Computed values

Calculations on a surface O atom (bonded to H and Si, and to Hf of the adsorbate; level with the adsorbate-free surface's top heavy atom) beside the adsorbed product of the step O-Hf(NEt2)3* → O-Hf(NEt2)(NEtCHMe)* + HNEt2 (earlier: Hf(NEt2)4 binds at O-H and loses NEt2 as HNEt2) on α-cristobalite SiO2(101) with 4.9 single silanols per nm² (coverage 0.61 per nm²) with r²SCAN+rVV10 (remark: the product may have lower forms) yield an O–H bond length of 0.97 Å, an O–Si bond length of 1.67 Å and an O–Hf(ads) bond length of 2.27 Å.